First-principles data

As measured, Bi (R-3m) has a work function of 4.4 eV (average over several experimental determinations).
Task: estimate the optB86b-vdW result for the rhombohedral Bi(10$\bar{1}$1) surface (space group R$\bar{3}$m, no. 166) (thickness t = 11.3 Å) (remark: doubtful).
Answer: work function 4.47 eV

Task: estimate the r2SCAN result for the cubic NbC(001) surface (thickness t = 13.4 Å).
Answer: density of states within about 0.2 eV of the Fermi level 0.319 states/eV per atom

Q: What does r2SCAN give for the ordered In$_{0.8}$Al$_{0.2}$P(11$\bar{2}$0) surface (space group R3m, no. 160) (thickness t = 8.3 Å)?
A: The ionization potential is 5.60 eV.

Task: estimate the PBEsol result for the orthorhombic SnF$_{2}$(001) surface (thickness t = 12.4 Å) (remark: doubtful: the cells may differ in a second way, such as a distortion that only some of them made, so their differences needn't come from the stated change).
Answer: ionization potential 5.72 eV

Task: estimate the PBEsol result for the CsKS(110) surface (space group F$\bar{4}$3m, no. 216) (thickness t = 13.7 Å).
Answer: electron affinity 1.49 eV

Q: What does PBEsol give for a (100) film of MgSiO3 (about 10 Å thick (on the ordered crystal's own axes), with Sn for the outermost Si)?
A: The mean distance to the nearest neighbour is 1.863 Å, the height between the outermost atoms is 9.881 Å and the distance from a replaced site to the nearest atom of the rest of the film is 1.924 Å.

Task: estimate the WC result for the rock-salt LaP(001) surface (thickness t = 12.1 Å) (remark: doubtful).
Answer: density of states within about 0.2 eV of the Fermi level 0.052 states/eV per atom

Task: estimate the LDA result for the IrPtSi$_{2}$(010) surface (space group Pmc2$_{1}$, no. 26) (thickness t = 18.2 Å).
Answer: work function 4.82 eV

Q: What does r2SCAN give for a neutral copper-on-palladium antisite defect in PdCu$_{7}$ (space group Pmmm, no. 47) (Pd-rich limit, 32-atom supercell) (remark: doubtful: it includes the strain energy of another functional's geometry)?
A: The formation energy is 0.01 eV.

Q: What does r2SCAN give for the PtSn$_{4}$(110) surface (space group Ccce, no. 68) (thickness t = 11.2 Å)?
A: The density of states within about 0.2 eV of the Fermi level is 0.415 states/eV per atom.

Task: estimate the PBE result for a neutral barium vacancy in Ba$_{2}$ZrSnO$_{6}$ (space group Fm$\bar{3}$m, no. 225) (40-atom simulation cell, with respect to the elemental phases).
Answer: formation energy 8.34 eV

Q: What does r2SCAN give for the VW$_{3}$(010) surface (space group Cmmm, no. 65) (thickness t = 11.1 Å)?
A: The mean distance to the nearest neighbour is 2.654 Å, the distance between the film's outermost nuclei is 8.824 Å and the shortest distance between two atoms is 2.639 Å.